crystal; symmetry; case; method; remark; result
tetragonal V2Pt9Au intermetallic; P4/mmm, #123; neutral Au antisite on the vanadium site, 24-atom supercell; v2-sregTM; -; "DOS within ~0.4 eV of EF 0.963 states/eV per atom; spin polarisation near the Fermi level 4.07 %; total spin moment per cell 0.395 μ_B; max. atomic spin moment ms 0.343 μ_B"
tetragonal SrPt3Ga4 intermetallic; P4/mmm, #123; Ni substituting for Pt (5-fold site), with 8.33% nickel; DFT (r2SCAN); -; DOS within ~0.4 eV of EF 0.399 states/eV per atom
trigonal Ru9Ir7 intermetallic; P3m1, #156; Ag substituting for Ru (site 1 of 9), with 3.7% silver; r²SCAN+SOC; -; DOS within ~0.4 eV of EF 0.918 states/eV per atom
hexagonal LaRh6Sn4 intermetallic; P-6m2, #187; -; DFT (r2SCAN); -; DOS within ~0.4 eV of EF 0.459 states/eV per atom
ScZrZn2; P4/mmm; neutral Sc-on-Zn antisite, 32-atom cell; DFT (PBEsol); -; DOS within ~0.4 eV of EF 0.911 states/eV per atom
orthorhombic Cs4TlBi3 intermetallic; Pmm2, #25; neutral Bi vacancy (site 2 of 3), 32-atom supercell; hybrid DFT (HSE06); -; DOS within ~0.4 eV of EF 0.409 states/eV per atom
orthorhombic Ru3CoAl4 intermetallic; Fmmm, #69; -; DFT (LDA); -; DOS within ~0.4 eV of EF 0.714 states/eV per atom
monoclinic silver copper gold iodide Ag2Cu3AuI8; C2, #5; -; DFT (r2SCAN); -; "DOS within ~0.4 eV of EF 0.745 states/eV per atom; excess enthalpy over a mechanical mixture of I-4 AgCu2I4 and I-4 AgAu2I4 1.299 meV/atom"
orthorhombic Sr2PdAuZn2 intermetallic; Pmc2_1, #26; -; SOGGA; -; "DOS within ~0.4 eV of EF 0.503 states/eV per atom; excess enthalpy over a mechanical mixture of Pnma SrPdZn and Pnma SrAuZn 1.901 meV/atom"
orthorhombic ScTiCo4Ga6 intermetallic; Amm2, #38; -; DFT (r2SCAN); doubtful: the average over energy may be far from the value at the Fermi level itself, and can even change the other way; DOS within ~0.4 eV of EF 0.584 states/eV per atom
CoSi4; I4/mmm; Ge substituting for Si, 1 in 20; hybrid DFT (HSE06); -; DOS within ~0.4 eV of EF 0.191 states/eV per atom
Nb2GaN; P63/mmc; Zn substituting for Ga, 12.5% Zn; MVS; -; DOS within ~0.4 eV of EF 0.450 states/eV per atom
triclinic Ta3Re3S11Cl; P1, #1; small pair separation; HSE12s; doubtful: the average over energy may be far from the value at the Fermi level itself, and can even change the other way; DOS within ~0.4 eV of EF 0.117 states/eV per atom
tetragonal calcium ruthenium oxide Ca6RuO8; I4/mmm, #139; neutral H interstitial, 30-atom supercell; BEEF-vdW; doubtful: the average over energy may be far from the value at the Fermi level itself, and can even change the other way; "DOS within ~0.4 eV of EF 0.234 states/eV per atom; spin polarisation near the Fermi level -82.73 %"
monoclinic Ca5Ag intermetallic; C2/m, #12; neutral Ca vacancy (10-fold site), 36-atom supercell; DFT (r2SCAN); -; DOS within ~0.4 eV of EF 0.996 states/eV per atom
orthorhombic lanthanum cobalt germanide La5Co2Ge; Fmmm, #69; neutral La vacancy (14-fold site), 32-atom supercell; BEEF-vdW; -; DOS within ~0.4 eV of EF 1.010 states/eV per atom